Relaxed structures from a DFT study of interstitial O at the As core of the 90° Shockley partial in GaAs (F-43m)

They can include metastable forms and reference structures, such as a clean host or a free molecule. Learned potentials proposed many of the starting structures, and made any amorphous part.

The defect in the dipole's cell (As288Ga288O), relaxed in r2SCAN:
577
Lattice="19.6274 -19.6999 0.0151 21.968 19.6999 -0.0305 0 0 16.0337" pbc="T T T"
As 20.431 -16.824 0.019
Ga 22.724 -15.998 0.015
As 15.682 -13.522 0.02
As 22.623 -13.542 0.01
Ga 18.005 -12.704 0.018
As 10.983 -10.252 0.031
As 17.971 -10.245 0.012
Ga 13.315 -9.41 0.004
Ga 20.291 -9.432 0.008
As 20.324 -6.973 0.006
Ga 22.641 -6.152 0
Ga 29.48 -6.237 0.007
Ga 8.595 -6.114 0.022
Ga 15.704 -6.136 0.002
As 8.502 -3.658 0.021
As 22.764 -3.692 -0.003
Ga 3.806 -2.864 0.019
Ga 18.192 -2.866 -0.001
As 18.538 -0.422 -0.001
Ga 1.101 0.417 0.032
As 21.145 2.872 -0.006
As 35.444 2.851 0.028
Ga 16.643 3.749 -0.003
Ga 23.476 3.709 -0.009
Ga 37.766 3.723 0.003
As 30.609 6.101 0.034
As 16.712 6.184 0.002
As 23.584 6.164 -0.004
Ga 19.004 6.99 -0.004
Ga 25.914 6.977 0.002
Ga 32.947 6.956 0.019
As 19.022 9.438 0.001
As 25.948 9.438 0
Ga 14.425 10.196 0.019
Ga 21.318 10.267 -0.007
Ga 28.274 10.262 0.014
As 21.276 12.723 -0.008
As 28.246 12.726 -0.002
Ga 23.58 13.546 -0.01
As 23.467 16.001 -0.017
Ga 18.836 16.804 -0.017
As 3.443 -0.415 0.084
Ga 7.909 0.396 0.062
Ga 30.595 3.613 0.087
As 14.395 12.635 0.056
Ga 31.803 -3.088 0.158
Ga 13.89 0.617 0.268
As 32.293 -0.7 0.554
Ga 11.646 0.607 1.303
As 34.586 -0.767 1.423
Ga 12.179 -6.046 1.947
As 12.241 -3.566 1.854
As 28.821 -0.479 1.94
Ga 24.336 0.426 1.928
As 10.972 2.928 1.895
Ga 8.702 7 1.944
As 16.981 -16.798 2.032
Ga 19.29 -15.979 2.024
As 19.174 -13.526 2.019
As 26.044 -13.512 1.989
Ga 14.474 -12.736 2.027
Ga 21.481 -12.712 2.013
As 14.468 -10.255 2.015
As 21.441 -10.257 2.009
As 28.298 -10.27 1.985
Ga 30.607 -9.527 1.996
Ga 9.819 -9.385 2.036
Ga 16.804 -9.426 2.018
Ga 23.742 -9.434 2.006
As 30.586 -7.103 1.999
As 16.842 -6.959 2.021
As 23.768 -6.981 2.003
As 9.829 -6.894 2.021
Ga 26.072 -6.177 1.997
Ga 19.179 -6.149 2.012
As 5.021 -3.668 2.031
As 19.308 -3.689 2.015
As 26.165 -3.719 1.993
Ga 35.06 -3.131 1.992
Ga 21.644 -2.856 1.998
Ga 28.468 -2.933 2.003
Ga 14.685 -2.807 1.979
As 21.979 -0.408 1.981
Ga 17.503 0.411 2.029
Ga 39.257 0.448 1.985
As 4.237 2.87 2.004
As 17.719 2.868 2.002
As 24.643 2.874 1.983
Ga 6.492 3.748 1.963
Ga 20.021 3.699 2.001
Ga 27.016 3.669 1.995
Ga 13.214 3.817 1.968
As 27.093 6.139 2
As 34.111 6.06 2.012
As 13.271 6.235 1.999
As 20.13 6.154 2
Ga 29.442 6.942 2.043
Ga 15.575 6.981 2.006
Ga 22.436 6.989 2
As 15.579 9.418 2.02
As 22.471 9.448 2
As 29.466 9.431 2.017
Ga 17.867 10.241 2.005
Ga 24.786 10.274 2.002
As 17.825 12.691 2.002
As 24.758 12.734 1.997
Ga 20.109 13.529 1.996
Ga 27.078 13.571 2.004
As 19.993 15.986 1.987
Ga 22.276 16.822 1.984
As 21.943 19.279 1.991
Ga 32.867 -6.328 2.103
Ga 7.343 -2.791 2.067
As 15.213 -0.398 2.059
Ga 4.646 0.422 2.071
As 31.727 2.754 2.132
Ga 34.17 3.543 2.068
As 32.796 -3.899 2.208
As 7.029 -0.339 2.206
Ga 31.094 0.374 2.436
O 34.371 0.158 2.889
As 11.757 -0.361 3.633
Ga 11.192 -2.748 3.915
As 38.076 -0.409 3.937
Ga 27.666 0.4 3.891
Ga 9.86 3.797 3.924
As 9.847 6.228 3.94
As 20.44 -16.82 4.027
Ga 22.733 -15.995 4.026
As 15.7 -13.498 4.028
As 22.62 -13.544 4.018
Ga 18.02 -12.692 4.023
Ga 24.912 -12.724 4.009
As 10.984 -10.258 4.033
As 24.865 -10.277 4.007
As 17.982 -10.239 4.018
Ga 27.16 -9.483 3.995
Ga 13.306 -9.381 4.011
Ga 20.299 -9.43 4.013
As 20.332 -6.975 4.01
As 27.156 -7.048 4.001
As 13.324 -6.893 3.987
Ga 29.464 -6.339 4.005
Ga 15.682 -6.104 4.023
Ga 22.643 -6.149 4.005
Ga 8.673 -5.998 4.031
As 29.457 -3.923 3.992
As 36.219 -3.751 4.03
As 22.762 -3.695 3.999
As 15.779 -3.639 4.03
As 8.699 -3.491 4.034
Ga 3.779 -2.876 4.022
Ga 25.075 -2.874 3.993
Ga 18.162 -2.846 4.015
As 3.438 -0.421 4.022
As 25.362 -0.422 3.966
Ga 1.12 0.424 4.002
Ga 14.056 0.395 4.046
Ga 20.875 0.422 4.017
As 28.159 2.826 4.02
As 14.288 2.868 3.955
As 21.158 2.873 3.999
As 7.576 2.995 3.992
Ga 16.582 3.682 3.999
Ga 23.49 3.705 3.991
Ga 37.792 3.758 4.011
As 16.683 6.137 4.008
As 23.598 6.167 3.997
Ga 32.949 6.947 4.017
Ga 12.138 7.011 4.001
Ga 18.981 6.961 4.002
Ga 25.929 6.989 4
As 12.128 9.438 4.005
As 19.01 9.415 4.003
As 25.971 9.459 4
Ga 14.436 10.191 4.032
Ga 21.306 10.253 4.003
Ga 28.302 10.303 4.011
As 21.266 12.71 3.999
As 28.306 12.787 4.002
Ga 16.678 13.489 4.013
Ga 23.569 13.536 3.997
As 23.448 15.99 3.989
Ga 18.839 16.835 3.982
As 18.527 -0.404 4.072
Ga 35.755 0.532 4.094
As 35.469 2.951 4.079
Ga 30.583 3.601 4.127
As 30.606 6.091 4.073
As 14.415 12.623 4.068
Ga 31.666 -3.049 4.235
Ga 8.07 0.606 4.291
As 31.19 -0.641 4.76
Ga 10.31 0.597 5.328
As 28.877 -0.621 5.75
Ga 39.259 0.428 5.942
As 10.943 2.919 5.906
As 16.974 -16.812 6.04
Ga 19.284 -15.989 6.035
As 19.168 -13.533 6.03
As 26.046 -13.506 6.026
Ga 14.516 -12.684 6.033
Ga 21.476 -12.719 6.025
As 21.435 -10.263 6.02
As 28.309 -10.263 5.999
As 14.488 -10.219 6.015
Ga 30.61 -9.487 6.025
Ga 9.818 -9.387 6.035
Ga 16.821 -9.413 6.021
Ga 23.736 -9.442 6.01
As 30.603 -7.056 6.032
As 16.856 -6.956 6.013
As 23.756 -6.992 6.011
As 9.828 -6.897 6.032
Ga 26.06 -6.202 6.007
Ga 19.19 -6.147 6.013
Ga 12.175 -6.047 6.011
As 26.129 -3.754 6.005
As 4.996 -3.698 6.017
As 19.317 -3.693 6.007
As 12.228 -3.561 6.008
Ga 28.428 -3.022 5.976
Ga 21.652 -2.861 6.005
Ga 35.077 -2.931 6.033
Ga 7.304 -2.81 6.017
As 34.816 -0.471 6.046
As 21.991 -0.415 6.011
Ga 24.309 0.44 5.986
As 4.235 2.877 6.018
As 17.699 2.865 6.008
As 24.625 2.885 6.003
Ga 13.233 3.709 5.969
Ga 20.015 3.688 6
Ga 26.982 3.7 5.995
Ga 6.501 3.754 6.021
As 20.125 6.147 6.005
As 13.258 6.158 5.988
As 27.081 6.161 6.011
As 34.156 6.184 6.038
Ga 8.711 6.998 5.962
Ga 15.555 6.955 6.013
Ga 22.435 6.978 6.001
Ga 29.426 6.972 6.047
As 15.574 9.398 6.031
As 22.468 9.436 6.004
As 29.459 9.45 6.023
Ga 17.866 10.222 6.006
Ga 24.783 10.259 6.004
As 17.833 12.671 6.003
As 24.749 12.718 5.999
Ga 20.111 13.534 6.001
Ga 27.065 13.548 5.999
As 19.994 15.993 5.989
Ga 22.28 16.83 5.993
As 21.978 19.291 5.98
Ga 32.898 -6.291 6.085
Ga 14.641 -2.778 6.056
As 6.749 -0.401 6.097
Ga 4.468 0.414 6.059
Ga 17.327 0.42 6.069
Ga 34.247 3.732 6.087
As 32.869 -3.856 6.163
As 14.934 -0.33 6.196
As 31.927 2.83 6.153
Ga 32.578 0.45 6.458
As 10.198 -0.388 7.638
Ga 10.814 -2.773 7.915
As 25.504 -0.419 7.927
Ga 27.894 0.421 7.877
Ga 9.875 3.767 7.925
As 20.439 -16.822 8.04
Ga 22.73 -15.995 8.034
As 15.685 -13.521 8.039
As 22.628 -13.538 8.028
Ga 18.008 -12.703 8.035
Ga 24.91 -12.68 8.018
As 10.979 -10.235 8.05
As 17.972 -10.243 8.03
As 24.88 -10.236 8.016
Ga 13.315 -9.405 8.023
Ga 20.292 -9.43 8.024
Ga 27.184 -9.44 8.003
As 20.325 -6.972 8.023
As 27.2 -6.992 8.012
As 13.355 -6.934 7.995
Ga 22.641 -6.151 8.016
Ga 29.503 -6.204 8.028
Ga 8.594 -6.112 8.037
Ga 15.704 -6.133 8.02
As 36.232 -3.796 8.007
As 8.501 -3.657 8.037
As 15.832 -3.679 8.012
As 22.763 -3.69 8.013
As 29.559 -3.746 8.019
Ga 3.807 -2.865 8.035
Ga 18.191 -2.865 8.015
Ga 25.081 -2.861 8.001
As 18.537 -0.422 8.014
As 38.239 -0.427 7.989
Ga 1.113 0.419 8.049
Ga 20.857 0.424 7.995
Ga 35.943 0.395 7.978
As 7.631 2.877 8.001
As 21.145 2.872 8.008
As 28.19 2.859 7.976
As 14.362 2.998 8.006
Ga 16.644 3.748 8.013
Ga 23.475 3.709 8.005
Ga 37.765 3.722 8.026
As 30.605 6.111 8.049
As 9.842 6.201 7.96
As 16.713 6.183 8.017
As 23.584 6.164 8.011
Ga 12.14 6.974 7.989
Ga 19.005 6.991 8.01
Ga 25.914 6.977 8.016
Ga 32.936 6.981 8.034
As 12.134 9.405 7.998
As 19.023 9.438 8.014
As 25.948 9.439 8.015
Ga 14.429 10.199 8.036
Ga 21.319 10.266 8.008
Ga 28.273 10.263 8.028
As 21.277 12.722 8.005
As 28.245 12.727 8.013
Ga 16.687 13.462 8.006
Ga 23.581 13.545 8.005
As 23.468 16 7.997
Ga 18.85 16.807 8.004
As 3.451 -0.415 8.101
Ga 7.908 0.397 8.077
As 35.454 2.836 8.061
Ga 30.593 3.624 8.096
As 14.404 12.638 8.075
Ga 31.867 -3.014 8.22
Ga 13.89 0.616 8.285
As 32.421 -0.624 8.739
Ga 11.646 0.606 9.319
As 34.699 -0.622 9.801
As 12.241 -3.564 9.871
As 28.772 -0.473 9.944
Ga 24.327 0.429 9.941
As 10.972 2.928 9.911
As 16.99 -16.812 10.046
Ga 19.294 -15.98 10.043
As 19.174 -13.529 10.036
As 26.047 -13.509 10.006
Ga 14.473 -12.736 10.043
Ga 21.48 -12.713 10.03
As 14.467 -10.254 10.033
As 21.441 -10.258 10.025
As 28.305 -10.263 10.002
Ga 30.614 -9.517 10.012
Ga 16.803 -9.428 10.035
Ga 23.742 -9.434 10.023
As 30.603 -7.09 10.016
As 16.84 -6.96 10.038
As 23.767 -6.981 10.019
As 9.827 -6.888 10.04
Ga 26.071 -6.176 10.012
Ga 19.177 -6.149 10.028
Ga 12.178 -6.044 9.965
As 5.022 -3.669 10.047
As 19.305 -3.689 10.031
As 26.161 -3.718 10.006
Ga 35.102 -3.04 10.023
Ga 21.64 -2.856 10.013
Ga 28.462 -2.932 10.015
Ga 14.685 -2.806 9.996
As 21.973 -0.408 9.996
Ga 17.504 0.411 10.046
Ga 39.289 0.436 10.005
As 4.242 2.871 10.023
As 17.72 2.868 10.018
As 24.639 2.875 9.999
Ga 34.155 3.587 10.047
Ga 20.022 3.698 10.016
Ga 27.011 3.671 10.009
Ga 6.496 3.75 9.98
Ga 13.214 3.816 9.984
As 27.09 6.141 10.016
As 34.1 6.086 10.025
As 13.272 6.234 10.014
As 20.13 6.154 10.015
Ga 8.705 7.005 9.96
Ga 15.576 6.978 10.022
Ga 22.437 6.988 10.017
As 15.583 9.413 10.034
As 22.472 9.447 10.016
As 29.463 9.437 10.034
Ga 17.871 10.236 10.02
Ga 24.787 10.273 10.018
As 17.832 12.684 10.019
As 24.759 12.733 10.013
Ga 20.115 13.524 10.013
Ga 27.078 13.57 10.021
As 20.004 15.978 10.005
Ga 22.285 16.817 10.003
As 21.968 19.275 10.014
Ga 9.815 -9.377 10.056
Ga 32.887 -6.315 10.12
Ga 7.344 -2.792 10.084
As 15.214 -0.398 10.076
Ga 4.651 0.423 10.088
Ga 29.436 6.95 10.058
As 32.852 -3.885 10.235
As 7.032 -0.339 10.223
As 31.706 2.776 10.151
Ga 31.012 0.401 10.441
As 11.757 -0.36 11.651
Ga 11.192 -2.748 11.932
As 38.076 -0.425 11.938
Ga 27.641 0.404 11.91
Ga 35.693 0.424 11.889
Ga 9.861 3.795 11.941
As 20.443 -16.823 12.045
Ga 22.735 -15.995 12.044
As 15.678 -13.537 12.041
As 22.62 -13.545 12.035
Ga 18.002 -12.714 12.037
Ga 24.911 -12.725 12.025
As 17.972 -10.256 12.034
As 24.864 -10.279 12.023
Ga 27.158 -9.485 12.011
Ga 13.305 -9.381 12.028
Ga 20.291 -9.44 12.029
As 27.152 -7.051 12.015
As 20.325 -6.982 12.026
As 13.324 -6.893 12.004
Ga 29.461 -6.345 12.018
Ga 22.637 -6.154 12.02
Ga 15.681 -6.105 12.04
As 29.45 -3.93 11.999
As 36.235 -3.775 12.042
As 22.754 -3.698 12.013
As 15.779 -3.64 12.047
Ga 3.783 -2.877 12.041
Ga 25.065 -2.876 12.004
Ga 18.162 -2.847 12.033
As 3.446 -0.422 12.042
As 25.343 -0.422 11.983
Ga 1.131 0.423 12.023
Ga 20.876 0.422 12.036
As 28.149 2.828 12.037
As 14.288 2.868 11.972
As 21.158 2.873 12.017
As 35.419 2.865 12.031
As 7.576 2.994 12.009
Ga 16.583 3.681 12.016
Ga 23.49 3.704 12.01
Ga 37.758 3.706 12.009
As 16.683 6.135 12.025
As 9.847 6.227 11.956
As 23.598 6.166 12.016
Ga 12.138 7.009 12.016
Ga 18.982 6.957 12.019
Ga 25.928 6.989 12.019
Ga 32.94 6.955 12.036
As 12.128 9.435 12.02
As 19.012 9.409 12.019
As 25.97 9.459 12.019
Ga 14.439 10.181 12.046
Ga 21.308 10.251 12.021
Ga 28.301 10.303 12.03
As 21.27 12.707 12.018
As 28.305 12.787 12.02
Ga 16.686 13.473 12.03
Ga 23.572 13.533 12.016
As 23.453 15.987 12.01
Ga 18.847 16.822 11.999
As 10.981 -10.254 12.051
Ga 8.672 -5.996 12.051
As 8.698 -3.49 12.053
As 18.527 -0.404 12.09
Ga 14.056 0.395 12.063
Ga 30.567 3.619 12.141
As 30.596 6.104 12.09
As 14.422 12.609 12.081
Ga 31.66 -3.06 12.227
Ga 8.071 0.605 12.31
As 31.133 -0.653 12.722
Ga 10.31 0.596 13.346
As 28.85 -0.633 13.762
As 34.755 -0.481 13.903
As 10.943 2.919 13.923
As 16.961 -16.821 14.047
Ga 19.275 -15.994 14.046
As 19.161 -13.539 14.045
As 26.044 -13.509 14.043
Ga 14.51 -12.696 14.044
Ga 21.47 -12.724 14.04
As 21.429 -10.268 14.036
As 28.305 -10.269 14.015
As 14.485 -10.229 14.029
Ga 30.607 -9.496 14.039
Ga 16.817 -9.42 14.036
Ga 23.73 -9.448 14.025
As 30.596 -7.068 14.044
As 16.854 -6.961 14.029
As 23.749 -6.997 14.026
Ga 19.188 -6.15 14.03
Ga 26.052 -6.21 14.02
Ga 12.175 -6.048 14.028
As 26.113 -3.762 14.015
As 4.997 -3.699 14.037
As 19.317 -3.695 14.024
As 12.229 -3.562 14.025
Ga 28.409 -3.037 13.979
Ga 35.064 -2.951 14.018
Ga 21.652 -2.863 14.023
Ga 7.304 -2.81 14.036
As 21.992 -0.416 14.032
Ga 24.31 0.439 14.012
Ga 39.248 0.422 13.957
As 4.235 2.875 14.036
As 17.699 2.865 14.026
As 24.624 2.884 14.023
Ga 13.233 3.708 13.986
Ga 20.015 3.687 14.019
Ga 26.981 3.698 14.017
Ga 6.501 3.751 14.038
As 20.125 6.147 14.024
As 13.258 6.157 14.004
As 27.081 6.16 14.031
As 34.155 6.159 14.039
Ga 8.709 6.993 13.978
Ga 15.555 6.952 14.03
Ga 22.435 6.977 14.02
As 15.573 9.394 14.049
As 22.468 9.436 14.023
As 29.458 9.451 14.044
Ga 17.868 10.211 14.023
Ga 24.783 10.258 14.023
As 17.839 12.657 14.018
As 24.749 12.717 14.019
Ga 20.113 13.53 14.019
Ga 27.065 13.547 14.018
As 19.997 15.99 14.01
Ga 22.283 16.827 14.012
As 21.973 19.287 13.991
Ga 9.819 -9.39 14.056
As 9.828 -6.899 14.051
Ga 32.893 -6.312 14.089
Ga 14.641 -2.778 14.074
As 6.749 -0.402 14.116
Ga 4.47 0.413 14.08
Ga 17.328 0.42 14.087
Ga 34.23 3.698 14.068
Ga 29.424 6.973 14.07
As 32.857 -3.881 14.154
As 14.934 -0.33 14.214
As 31.904 2.828 14.155
Ga 32.509 0.437 14.389
As 10.199 -0.388 15.656
Ga 35.931 0.453 15.807
Ga 10.814 -2.774 15.933
As 25.516 -0.423 15.95
Ga 27.912 0.411 15.911
Ga 9.874 3.766 15.943
Ga 24.904 -12.687 16.034
As 24.871 -10.245 16.032
Ga 27.173 -9.455 16.018
As 27.181 -7.011 16.026
As 13.355 -6.938 16.011
As 29.508 -3.79 16.025
As 36.219 -3.811 16.001
As 15.832 -3.681 16.029
Ga 25.084 -2.864 16.021
As 38.205 -0.428 15.992
Ga 20.858 0.423 16.015
As 7.631 2.876 16.019
As 28.193 2.852 15.997
As 14.362 2.998 16.023
As 9.841 6.199 15.977
Ga 12.139 6.971 16.006
As 12.13 9.402 16.015
Ga 16.682 13.446 16.01
